Within DFT-r2SCAN, interstitial F in amorphous In-Ga-Zn oxide (In:Ga:Zn = 10:1:1) (at a site where it rests at charge -1 as a fluoride ion, with F bonded to In at 2.03 Å, In at 2.08 Å, Fermi level at the conduction band minimum, against ½F2) (remark: a learned potential made the glass; not checked against measurements; one site in one model) is found to have an E_f (q = -1) of -2.83 eV.